Relaxed structures from a DFT study of Ta on Si's site at the perfect screw dislocation in Si (Fd-3m)

They can include metastable forms and reference structures, such as a clean host or a free molecule. Learned potentials proposed many of the starting structures, and made any amorphous part.

The defect in the dipole's cell (Si575Ta, net moment 1 μB), relaxed in r2SCAN:
576
Lattice="20.3435 -18.8596 1.9249 19.8426 18.8596 -1.9245 0 0 15.3992" pbc="T T T"
Si 28.892 9.803 -0.958
Si 13.278 8.982 -0.697
Si 26.662 9.05 -0.739
Si 13.275 6.624 -0.63
Si 15.503 9.775 -0.552
Si 24.413 13.002 -0.575
Si 17.761 5.876 -0.464
Si 24.44 5.916 -0.542
Si 19.98 6.681 -0.455
Si 19.973 9.037 -0.494
Si 22.195 9.84 -0.538
Si 15.502 12.131 -0.515
Si 22.189 12.199 -0.482
Si 17.721 12.933 -0.439
Si 17.789 3.521 -0.325
Si 17.702 15.288 -0.301
Si 19.912 16.103 -0.282
Si 13.566 -0.453 0.049
Si 26.724 -0.377 0.041
Si 15.73 0.365 -0.031
Si 39.046 0.385 0.017
Si 19.841 18.454 -0.034
Si 5.594 0.442 0.085
Si 32.428 0.254 0.194
Si 24.659 -3.501 0.391
Si 13.501 -2.813 0.36
Si 5.486 2.788 0.362
Si 34.515 3.471 0.409
Si 26.891 -2.707 0.531
Si 28.926 0.243 0.541
Si 11.317 -3.705 0.645
Si 32.287 2.642 0.578
Si 7.717 3.517 0.609
Si 11.305 -6.026 0.719
Si 7.711 5.895 0.701
Si 29.158 -6.617 0.818
Si 30.016 6.632 0.837
Si 30.018 9 0.914
Si 9.055 -6.695 1.044
Si 9.925 6.67 1.043
Si 9.925 9.039 0.958
Si 31.349 -5.769 1.139
Si 31.311 -3.345 1.15
Si 27.796 3.504 1.14
Si 27.789 5.87 1.102
Si 12.152 9.807 1.169
Si 25.549 9.836 1.227
Si 12.2 2.681 1.348
Si 14.405 5.85 1.34
Si 25.546 12.203 1.298
Si 6.762 -2.667 1.382
Si 16.63 6.645 1.436
Si 23.325 6.699 1.394
Si 16.624 9.002 1.388
Si 23.319 9.057 1.367
Si 18.846 9.804 1.431
Si 14.379 12.914 1.399
Si 4.544 -3.493 1.504
Si 33.581 -2.8 1.548
Si 25.569 2.755 1.505
Si 14.421 3.491 1.488
Si 21.103 5.9 1.475
Si 18.838 12.16 1.478
Si 21.056 12.965 1.467
Si 10.282 -0.551 1.606
Si 18.912 2.733 1.633
Si 21.125 3.544 1.606
Si 21.029 15.319 1.613
Si 23.338 -0.395 1.915
Si 2.19 0.414 1.913
Si 12.4 0.355 1.882
Si 18.984 0.383 1.897
Si 25.508 0.41 1.853
Si 33.617 -0.477 2.003
Si 16.776 -0.432 1.952
Si 6.673 -0.341 2.032
Si 35.79 0.375 1.978
Si 19.156 -16.124 2.192
Si 21.368 -15.307 2.209
Si 21.279 -3.544 2.204
Si 16.828 -2.786 2.184
Si 23.492 -2.733 2.25
Si 21.349 -12.951 2.336
Si 19.088 -6.702 2.338
Si 21.308 -5.897 2.346
Si 14.616 -3.594 2.29
Si 35.661 2.716 2.285
Si 4.36 3.575 2.289
Si 16.881 -12.224 2.381
Si 23.568 -12.145 2.409
Si 16.875 -9.865 2.427
Si 23.569 -9.786 2.44
Si 19.097 -9.059 2.382
Si 14.628 -5.951 2.421
Si 14.655 -13.027 2.476
Si 25.797 -6.62 2.511
Si 10.152 -2.776 2.513
Si 12.409 -9.106 2.623
Si 25.789 -8.976 2.575
Si 12.413 -6.754 2.63
Si 28.058 -3.485 2.583
Si 31.144 3.479 2.591
Si 28.036 -5.852 2.697
Si 8.811 2.871 2.655
Si 31.147 5.842 2.707
Si 8.707 0.564 2.934
Si 28.894 9.809 2.892
Si 7.934 -5.874 3.035
Si 28.783 0.503 2.97
Si 11.055 5.859 3.037
Si 32.491 -6.688 3.069
Si 28.9 2.824 3.064
Si 26.68 6.651 3.095
Si 13.27 9.015 3.146
Si 26.673 9.024 3.109
Si 7.945 -3.503 3.157
Si 30.276 -2.751 3.2
Si 11.058 3.49 3.18
Si 13.278 6.65 3.218
Si 24.444 5.913 3.309
Si 15.502 9.78 3.297
Si 22.192 9.833 3.307
Si 15.497 12.134 3.334
Si 24.409 12.992 3.262
Si 24.46 3.561 3.431
Si 17.754 5.868 3.383
Si 19.975 6.675 3.39
Si 19.969 9.031 3.353
Si 22.187 12.191 3.364
Si 17.717 12.936 3.412
Si 34.713 -3.595 3.462
Si 3.395 -2.722 3.488
Si 15.558 2.702 3.472
Si 22.244 2.76 3.548
Si 17.777 3.512 3.52
Si 36.927 -2.787 3.566
Si 17.695 15.291 3.552
Si 19.906 16.104 3.574
Si 3.236 -0.382 3.829
Si 26.726 -0.364 3.764
Si 36.919 -0.436 3.845
Si 15.6 0.358 3.827
Si 22.28 0.411 3.82
Si 13.376 -0.46 3.93
Si 20.092 -0.407 3.851
Si 5.402 0.434 3.904
Si 39.11 0.385 3.869
Si 19.845 18.453 3.862
Si 32.513 0.363 3.954
Si 22.493 -16.095 4.108
Si 17.948 -3.572 4.124
Si 20.159 -2.758 4.099
Si 18.036 -15.338 4.151
Si 24.631 -3.497 4.24
Si 13.487 -2.806 4.209
Si 30.406 -0.576 4.218
Si 5.47 2.794 4.215
Si 18.012 -12.984 4.285
Si 24.688 -12.93 4.337
Si 20.232 -12.178 4.272
Si 20.222 -9.822 4.31
Si 15.753 -6.73 4.333
Si 22.436 -6.661 4.297
Si 17.971 -5.927 4.256
Si 34.526 3.492 4.272
Si 13.536 -12.247 4.445
Si 15.756 -9.087 4.367
Si 22.444 -9.019 4.35
Si 24.658 -5.856 4.392
Si 26.852 -2.687 4.363
Si 32.306 2.689 4.42
Si 26.91 -12.147 4.506
Si 13.537 -9.894 4.505
Si 26.911 -9.792 4.517
Si 11.256 -3.533 4.459
Si 7.655 3.686 4.497
Si 11.264 -5.91 4.554
Si 7.668 6.005 4.569
Si 29.149 -6.682 4.686
Si 30.015 6.649 4.691
Si 29.141 -9.039 4.761
Si 9.928 9.027 4.818
Si 30.019 9.011 4.765
Si 9.05 -6.683 4.898
Si 9.92 6.67 4.893
Si 31.403 -6.018 5.009
Si 27.796 5.882 5.008
Si 31.417 -3.702 5.072
Si 27.793 3.516 5.086
Si 12.16 9.771 5.06
Si 25.54 9.844 5.061
Si 25.536 12.204 5.141
Si 6.771 -2.7 5.203
Si 12.21 2.653 5.226
Si 14.401 5.846 5.189
Si 23.318 6.701 5.24
Si 16.624 8.998 5.237
Si 23.316 9.057 5.214
Si 4.55 -3.509 5.342
Si 14.428 3.48 5.343
Si 21.098 5.903 5.322
Si 16.629 6.64 5.286
Si 18.847 9.803 5.28
Si 18.841 12.161 5.327
Si 14.384 12.905 5.258
Si 21.062 12.967 5.315
Si 33.599 -2.818 5.397
Si 25.567 2.78 5.368
Si 21.117 3.548 5.45
Si 8.685 0.533 5.457
Si 18.904 2.735 5.477
Si 21.038 15.324 5.461
Si 6.566 -0.375 5.739
Si 18.961 0.383 5.725
Si 25.634 0.436 5.672
Si 33.669 -0.466 5.772
Si 16.772 -0.434 5.755
Si 23.424 -0.379 5.76
Si 2.204 0.412 5.824
Si 35.832 0.358 5.81
Si 12.298 0.325 5.877
Si 19.167 -16.125 6.039
Si 16.822 -2.785 6.025
Si 21.378 -15.314 6.056
Si 14.612 -3.596 6.135
Si 21.281 -3.534 6.059
Si 23.495 -2.721 6.107
Si 35.678 2.699 6.127
Si 4.356 3.573 6.146
Si 21.356 -12.958 6.186
Si 16.886 -12.211 6.233
Si 19.1 -9.051 6.235
Si 19.09 -6.696 6.192
Si 21.309 -5.89 6.199
Si 14.665 -13.013 6.334
Si 23.574 -12.155 6.261
Si 16.879 -9.855 6.279
Si 23.565 -9.799 6.29
Si 14.63 -5.951 6.262
Si 12.406 -9.093 6.447
Si 25.791 -9.017 6.42
Si 12.407 -6.736 6.433
Si 25.783 -6.656 6.355
Si 28.002 -3.513 6.401
Si 8.818 2.757 6.365
Si 31.123 3.479 6.447
Si 28.009 -5.876 6.541
Si 10.162 -2.886 6.505
Si 31.137 5.847 6.556
Si 30.368 -0.601 6.694
Si 28.891 9.809 6.743
Si 10.264 -0.579 6.781
Si 7.919 -5.874 6.89
Si 30.254 -2.909 6.916
Si 11.039 5.852 6.886
Si 26.648 6.724 6.935
Si 32.508 -6.741 6.993
Si 7.916 -3.506 7.034
Si 28.899 2.762 7.018
Si 11.027 3.482 7.005
Si 13.277 8.98 7.016
Si 26.655 9.07 6.954
Si 13.274 6.622 7.076
Si 15.503 9.769 7.149
Si 24.416 12.996 7.117
Si 17.762 5.875 7.236
Si 24.434 5.926 7.158
Si 19.983 6.679 7.243
Si 19.974 9.036 7.204
Si 22.198 9.837 7.158
Si 15.502 12.124 7.187
Si 22.191 12.196 7.216
Si 34.714 -3.602 7.316
Si 3.412 -2.724 7.331
Si 15.578 2.711 7.33
Si 24.441 3.574 7.284
Si 17.719 12.931 7.264
Si 36.921 -2.79 7.426
Si 22.23 2.766 7.394
Si 17.791 3.521 7.376
Si 17.697 15.287 7.404
Si 19.908 16.101 7.421
Si 32.383 0.304 7.633
Si 22.264 0.414 7.634
Si 13.569 -0.451 7.749
Si 3.369 -0.38 7.699
Si 20.064 -0.404 7.684
Si 26.628 -0.384 7.689
Si 36.868 -0.443 7.721
Si 15.733 0.368 7.671
Si 39.057 0.381 7.735
Si 19.83 18.452 7.688
Si 5.593 0.44 7.791
Si 20.149 -2.754 7.948
Si 28.739 0.546 7.903
Si 22.488 -16.093 7.972
Si 18.043 -15.34 7.999
Si 17.939 -3.565 7.972
Si 18.016 -12.986 8.131
Si 20.233 -12.18 8.118
Si 22.434 -6.665 8.147
Si 17.965 -5.922 8.107
Si 24.632 -3.509 8.087
Si 13.504 -2.811 8.06
Si 5.484 2.786 8.065
Si 34.52 3.466 8.103
Si 24.689 -12.931 8.199
Si 20.223 -9.825 8.159
Si 15.752 -9.083 8.219
Si 22.443 -9.021 8.199
Si 15.746 -6.726 8.186
Si 24.655 -5.866 8.238
Si 26.851 -2.705 8.225
Si 32.303 2.639 8.227
Si 13.526 -12.231 8.294
Si 11.319 -3.703 8.345
Si 7.715 3.513 8.312
Si 26.903 -12.129 8.406
Si 13.525 -9.867 8.352
Si 26.906 -9.779 8.396
Si 11.307 -6.023 8.419
Si 7.709 5.889 8.406
Si 29.14 -6.676 8.535
Si 30.017 6.661 8.545
Si 29.141 -9.037 8.615
Si 30.024 9.021 8.62
Si 9.056 -6.691 8.743
Si 9.923 9.027 8.673
Si 27.761 6.002 8.842
Si 9.924 6.661 8.75
Si 31.365 -5.933 8.87
Si 31.359 -3.577 8.934
Si 27.743 3.685 8.893
Si 12.153 9.785 8.901
Si 25.545 9.848 8.928
Si 12.202 2.681 9.05
Si 14.406 5.851 9.046
Si 25.545 12.21 8.997
Si 6.763 -2.67 9.081
Si 16.632 6.645 9.137
Si 23.322 6.704 9.097
Si 16.626 9.001 9.09
Si 23.318 9.061 9.069
Si 18.848 9.803 9.131
Si 14.378 12.905 9.1
Si 4.546 -3.498 9.2
Si 33.578 -2.828 9.241
Si 25.561 2.794 9.208
Si 14.422 3.492 9.191
Si 21.102 5.901 9.177
Si 18.839 12.159 9.18
Si 21.058 12.963 9.166
Si 10.284 -0.55 9.304
Si 18.915 2.735 9.336
Si 21.127 3.546 9.311
Si 21.029 15.317 9.313
Si 25.482 0.44 9.528
Si 33.462 -0.491 9.569
Si 23.322 -0.38 9.61
Si 2.183 0.412 9.626
Si 12.402 0.356 9.583
Si 18.988 0.385 9.61
Si 16.78 -0.429 9.657
Si 6.676 -0.343 9.734
Si 35.681 0.344 9.651
Si 19.156 -16.126 9.895
Si 21.367 -15.309 9.912
Si 21.276 -3.539 9.905
Si 16.831 -2.783 9.887
Si 23.485 -2.72 9.949
Si 21.347 -12.953 10.039
Si 19.089 -6.7 10.039
Si 21.308 -5.893 10.048
Si 14.619 -3.589 9.992
Si 35.648 2.69 9.978
Si 4.358 3.576 9.992
Si 16.882 -12.223 10.079
Si 23.565 -12.149 10.112
Si 16.876 -9.864 10.127
Si 23.564 -9.791 10.141
Si 19.098 -9.057 10.084
Si 14.632 -5.945 10.122
Si 14.659 -13.03 10.169
Si 25.783 -6.631 10.21
Si 10.154 -2.775 10.213
Si 12.414 -9.093 10.324
Si 25.782 -8.984 10.277
Si 12.417 -6.744 10.331
Si 28.016 -3.507 10.264
Si 31.15 3.467 10.26
Si 28.017 -5.869 10.395
Si 28.774 0.566 10.369
Si 8.811 2.87 10.357
Si 31.158 5.835 10.395
Si 8.71 0.562 10.635
Si 28.895 9.821 10.599
Si 7.936 -5.872 10.736
Si 28.9 2.857 10.719
Si 11.057 5.857 10.742
Si 32.492 -6.717 10.83
Si 30.243 -2.837 10.844
Si 26.66 6.718 10.827
Si 26.662 9.072 10.83
Si 7.947 -3.502 10.857
Si 11.059 3.488 10.883
Si 13.28 6.646 10.93
Si 13.273 9.011 10.869
Si 24.441 5.928 11.017
Si 15.504 9.781 11
Si 22.193 9.834 11.01
Si 15.497 12.136 11.037
Si 24.411 12.991 10.965
Si 24.462 3.573 11.143
Si 17.755 5.868 11.085
Si 19.976 6.675 11.093
Si 19.971 9.031 11.054
Si 22.188 12.191 11.065
Si 17.717 12.938 11.113
Si 34.706 -3.605 11.162
Si 3.396 -2.726 11.186
Si 15.561 2.701 11.173
Si 17.779 3.512 11.223
Si 36.912 -2.788 11.269
Si 22.25 2.765 11.257
Si 17.692 15.295 11.251
Si 19.904 16.105 11.272
Si 26.774 -0.323 11.379
Si 3.241 -0.384 11.531
Si 36.82 -0.438 11.545
Si 15.603 0.358 11.531
Si 22.308 0.417 11.539
Si 19.829 18.455 11.546
Si 13.377 -0.458 11.632
Si 20.113 -0.401 11.563
Si 32.406 0.293 11.615
Si 5.405 0.436 11.605
Si 39.044 0.378 11.572
Si 30.239 -0.641 11.673
Si 22.491 -16.096 11.813
Si 17.953 -3.568 11.827
Si 20.166 -2.753 11.804
Si 18.024 -15.351 11.852
Si 24.646 -3.472 11.93
Si 13.489 -2.804 11.91
Si 5.473 2.796 11.915
Si 18.006 -12.993 11.983
Si 24.688 -12.928 12.039
Si 20.227 -12.181 11.973
Si 20.223 -9.822 12.011
Si 15.756 -6.728 12.034
Si 22.445 -6.651 11.998
Si 17.974 -5.924 11.958
Si 26.863 -2.636 12.047
Si 34.512 3.465 11.966
Si 13.54 -12.246 12.137
Si 15.758 -9.086 12.067
Si 22.446 -9.011 12.052
Si 24.667 -5.834 12.091
Si 32.287 2.633 12.093
Si 26.91 -12.141 12.209
Si 13.54 -9.892 12.203
Si 26.912 -9.784 12.219
Si 11.258 -3.528 12.16
Si 7.657 3.69 12.197
Si 11.266 -5.904 12.256
Si 7.67 6.01 12.269
Si 29.142 -6.664 12.393
Si 30.025 6.642 12.38
Si 29.138 -9.025 12.466
Si 9.929 9.04 12.519
Si 30.024 9.007 12.463
Si 9.052 -6.674 12.602
Si 9.921 6.68 12.593
Si 31.372 -5.947 12.735
Si 27.804 5.89 12.697
Si 31.347 -3.608 12.825
Si 27.824 3.523 12.753
Si 12.152 9.806 12.765
Si 25.535 9.857 12.783
Si 6.772 -2.699 12.902
Si 12.211 2.651 12.927
Si 14.405 5.839 12.892
Si 23.316 6.703 12.947
Si 16.626 9 12.938
Si 23.314 9.06 12.92
Si 25.533 12.213 12.854
Si 4.552 -3.51 13.042
Si 14.43 3.475 13.044
Si 21.097 5.903 13.026
Si 16.63 6.641 12.987
Si 18.849 9.804 12.979
Si 18.843 12.162 13.025
Si 14.38 12.915 12.959
Si 21.064 12.968 13.014
Si 33.576 -2.848 13.09
Si 25.6 2.787 13.067
Si 8.688 0.533 13.156
Si 18.907 2.735 13.18
Si 21.119 3.548 13.155
Si 21.039 15.325 13.157
Si 6.57 -0.374 13.437
Si 18.969 0.383 13.429
Si 25.75 0.447 13.365
Si 33.512 -0.522 13.509
Si 16.778 -0.434 13.457
Si 23.506 -0.365 13.468
Si 35.708 0.349 13.523
Si 2.194 0.414 13.514
Si 12.297 0.324 13.577
Si 19.156 -16.128 13.741
Si 16.824 -2.785 13.726
Si 21.372 -15.313 13.758
Si 14.614 -3.595 13.835
Si 21.299 -3.525 13.761
Si 23.52 -2.71 13.809
Si 35.654 2.693 13.833
Si 4.359 3.58 13.844
Si 21.357 -12.954 13.886
Si 16.878 -12.223 13.93
Si 19.098 -9.053 13.935
Si 19.095 -6.694 13.892
Si 21.316 -5.883 13.9
Si 14.654 -13.031 14.026
Si 23.579 -12.14 13.961
Si 16.876 -9.862 13.978
Si 23.581 -9.778 13.99
Si 14.631 -5.95 13.962
Si 12.409 -9.093 14.145
Si 25.81 -8.974 14.118
Si 12.409 -6.735 14.133
Si 25.823 -6.597 14.053
Si 28.102 -3.356 14.071
Ta 30.533 0.394 14.06
Si 8.82 2.758 14.063
Si 31.151 3.45 14.133
Si 28.051 -5.761 14.233
Si 10.162 -2.885 14.206
Si 31.144 5.835 14.246
Si 30.276 -2.319 14.505
Si 10.264 -0.579 14.483
Si 7.918 -5.87 14.594
Si 28.967 2.569 14.578
Si 11.04 5.853 14.582
Si 26.662 6.695 14.638
Si 32.489 -6.691 14.701
Si 7.915 -3.503 14.736
Si 11.027 3.484 14.703
Si 34.709 -3.593 15.019
Si 3.414 -2.723 15.029
Si 15.577 2.707 15.03
Si 24.455 3.561 14.983
Si 36.917 -2.787 15.124
Si 22.24 2.762 15.094
Si 22.298 0.409 15.33
Si 3.37 -0.378 15.387
Si 20.087 -0.405 15.381
Si 36.85 -0.437 15.397
Si 20.156 -2.755 15.646
Si 22.49 -16.091 15.668
Si 18.028 -15.35 15.699
Si 17.943 -3.565 15.671
Si 18.007 -12.994 15.83
Si 20.228 -12.183 15.817
Si 22.443 -6.661 15.845
Si 17.965 -5.923 15.806
Si 24.695 -12.921 15.896
Si 20.224 -9.826 15.857
Si 15.751 -9.087 15.918
Si 22.446 -9.017 15.898
Si 15.745 -6.729 15.884
Si 24.668 -5.857 15.938
Si 13.53 -12.241 15.99
Si 13.522 -9.874 16.05
Si 26.909 -12.111 16.102
Si 26.919 -9.755 16.091
Si 29.151 -8.992 16.306
